Relaxed structures from a DFT study of an ordered monolayer of the phosphonic acid C11H23O3P (R-PO(OH)2 → RPO3H* + ½ H2, R = undec-10-enyl) on bare Cu(100)

They can include metastable forms, forms that only their symmetry keeps from distorting, and reference structures, such as a clean host or a free molecule. Many lattices were held, and may come from another functional. Learned potentials proposed many of the starting structures, and made any amorphous part.

A slab (11 C, 16 Cu, 22 H, 3 O and 1 P atoms), relaxed in rev-vdW-DF2 with the first 8 atoms held:
53
Lattice="2.5175 5.035 0 -5.035 0 0 0 0 42" pbc="T T F"
Cu -3.776 1.259 1
Cu -1.259 1.259 1
Cu -1.259 3.776 1
Cu 1.259 3.776 1
Cu -2.518 0 2.78
Cu 0 0 2.78
Cu -2.518 2.518 2.78
Cu 0 2.518 2.78
Cu -3.798 1.263 4.647
Cu -1.268 3.776 4.633
Cu -1.237 1.254 4.657
Cu 1.269 3.777 4.654
Cu -2.493 0.012 6.38
Cu -2.543 2.473 6.407
Cu -5.02 0.01 6.526
Cu -0.027 2.546 6.482
O -0.151 3.083 8.474
O -1.988 4.941 8.49
O -2.569 2.46 8.804
H -3.539 2.74 8.846
P -1.47 3.624 9.052
H 0.609 4.868 10.574
C -1.239 3.739 10.837
H -3.27 0.8 11.131
H -0.856 2.751 11.149
H -2.224 3.871 11.319
C -0.264 4.851 11.256
H -0.517 0.828 12.48
C 0.213 4.662 12.698
H 0.722 3.68 12.779
C -1.362 0.724 13.19
H -1.89 1.698 13.179
H -0.664 4.599 13.373
H -4.069 1.677 14.368
C -0.81 0.459 14.591
H 2.237 4.521 14.597
C 0.135 1.552 15.09
H -0.399 2.523 15.103
H -1.651 0.347 15.303
H -2.553 2.502 16.269
H -3.777 0.309 16.464
C -4.325 1.272 16.478
C -3.396 2.378 16.977
H 1.1 3.345 16.974
H -0.115 1.129 17.202
H -1.005 3.335 18.227
H -2.325 1.139 18.387
C -2.847 2.119 18.388
C -1.903 3.19 18.845
H -3.686 2.031 19.101
C -2.089 3.974 19.91
H -1.372 4.749 20.185
H -2.97 3.864 20.55
